{"formula": "SiF4 on chlorinated r-TiO2(110) with terminal and bridging Cl densities of 2.6 and 2.6 nm⁻²", "case": "coverage 0.87 per nm², intact", "xc": "rev-vdW-DF2//r²SCAN+rVV10", "remark": "not checked against measurements; depends on the slab's thickness; at best metastable, as a reacted form is lower in r2SCAN+rVV10", "adsorption energy (negative if bound) [eV]": -0.50}
{"formula": "AlF adsorbed on Mo(110)", "xc": "r²SCAN+rVV10//rev-vdW-DF2", "remark": "the same calculation in rev-vdW-DF2 missed its lab check", "adsorption energy (negative if bound) [eV]": -3.03, "formation energy (against Al(s), HF(g) and H2(g)) [eV]": -2.57}
{"formula": "AlMe2(OiPr) adsorbed on bare α-Al2O3(0001)", "case": "coverage 0.73 per nm², intact", "xc": "rev-vdW-DF2//r²SCAN+rVV10", "remark": "not checked against measurements; counts from the monomer, though the vapour can be largely dimers; at best metastable, as a reacted form is lower in r2SCAN+rVV10", "adsorption energy (negative if bound) [eV]": -4.58}
{"formula": "pyrrole adsorbed on bare θ-TaN(0001), ending in Ta", "case": "coverage 1.12 per nm², intact", "xc": "r²SCAN+rVV10", "remark": "this method missed its lab check; the surface is metastable, as it has a lower form", "adsorption energy (negative if bound) [eV]": -3.82}